Compound & Space group & System & Functional & Result \\
\hline
Al4RhRu3 & No. 229 & Cu-for-Rh substitution, on 1 of 4 sublattice sites & MACE-MPA-0 (machine-learned potential) & substitution energy E_sub 1.35 eV \\
AgAl2Cu2Ni & No. 99 & (110) facet, 6.4 Å thick film & DFT-PBE & surface energy 1.11 J/m² \\
Al2O4Pb & No. 40 & - & SevenNet-l3i5 (machine-learned potential) & ΔEf -2.50 eV/atom \\
BN & No. 36 & O-for-N substitution, doped at 1 in 16, biaxially strained by +1.6% in the (11-20) plane & DFT-PBEsol & net spin magnetisation per cell 0.999 Bohr magnetons \\
PtSe3TeZr & No. 8 & 2D sheet, layer number N = 1 & PBE+D3(BJ) & cleavage energy Ecl 0.45 J/m² \\
Cu & No. 225 & (001) facet, 14.3 Å thick film & BLYP & average DOS within approximately ±0.2 eV of the Fermi level 0.303 states/eV per atom \\
Al3GaZr4 & No. 47 & - & DFT-PBE & ΔEf -0.46 eV/atom \\
SiGe & Iba2 & As substituting for Si, 6.25% As & DFT-PBEsol & average DOS within approximately ±0.4 eV of the Fermi level 0.216 states/eV per atom \\
NbH & - & (001) film, about 8 Å thick, with Cl for the outermost H & DFT-PBEsol & work function φ 4.15 eV \\
AsIn3P2 & No. 9 & - & PET-OMat-S (machine-learned potential) & mean atomic volume 27.5 A^3/atom \\
AlAs2In2P & No. 8 & (010) facet, 8.4 Å thick film & RPBE+D3 & calculated band gap Eg 1.33 eV \\
GeMgP2 & No. 122 & - & DFT-PBEsol & elastic tensor component C44 44.56 GPa; ν (Hill average) 0.308; longitudinal sound speed in the polycrystalline material 6.021 km s⁻¹; aggregate shear-wave velocity VS 3.172 km s⁻¹; Debye temperature from elastic wave velocities 377.4 K \\